Simulation summary

[DFT-r2SCAN] La4AsPTe2 (space group Pmm2), -1% biaxial strain parallel to (001): density of states N(E) averaged over approximately EF ± 0.2 eV = 0.348 states/eV per atom, E_strained − E_unstrained = 2.309 meV/atom, half-trace of the in-plane stress tensor (compression negative) = -1.225 GPa
[DFT-HSE06] ScTiNi4Al2 (space group P-6m2): K0 = 144 GPa
[DFT-r2SCAN] Al4GeSb2Se (space group I-42m), keeping the Ga4GeSb2Se lattice: C33 = 92.22 GPa, C44 = 42.88 GPa, Poisson's ratio (Voigt–Reuss–Hill average) = 0.264, longitudinal wave speed cL in a polycrystal = 5.150 km/s, speed of sound (shear waves, polycrystal) = 2.917 km/s, Debye temperature ΘD from the average sound velocity = 324.6 K
[r²SCAN+rVV10] CO2 (space group Pbcn): conduction-band effective mass = 0.71 m_0
[PBE0] BaSrTi2O6 (space group P4/mmm): theoretical VBM–CBM gap = 3.93 eV; vs observed: Ba0.5Sr0.5TiO3 (alloy, Pm-3m): optical gap = 3.2 eV (film, spin-coated at 8000 rpm on Si, annealed at 850 C, Tauc plot from reflectance)
[rev-vdW-DF2] C18H16Cl2N4O2Te2 (space group P-1): theoretical Eg^dir = 1.458 eV
[DFT-PBEsol] Co3Pd2 (space group R-3m), FM state: volume per atom = 12.3 Å^3/atom
[DFT-PBEsol] Zn2TiSe4 (space group I-42m): GH = 16.43 GPa, VRH-averaged elastic modulus E = 42.40 GPa, C11 = 48.94 GPa, C12 = 25.72 GPa, C13 = 26.33 GPa
[DFT-PBEsol] AlMo2Mn (space group F-43m) (remark: not the ground state): crystallographic density Dx = 8.113 g cm⁻³, average distance from each atom to its closest neighbor = 2.630 angstrom, cell parameter a = 6.075 angstrom, average nearest-neighbor distance at the 8-coordinate Al site = 2.630 angstrom
[SevenNet-l3i5 (machine-learned potential)] Ti2V3N5 (space group P-6m2): volume per atom = 9.2 Å^3/atom
[DFT-HSE06] MoCu (space group R-3m) (remark: doubtful: it includes the strain energy of another functional's geometry): ΔE relative to Pmma = 110.8 meV/atom
[DFT-PBEsol] ordered Mg0.5Zn0.5Se (space group Pmn2_1) (remark: doubtful: it relaxed to a cell whose proportions differ from the given one's by over 8%): volume per atom = 24.2 Å^3/atom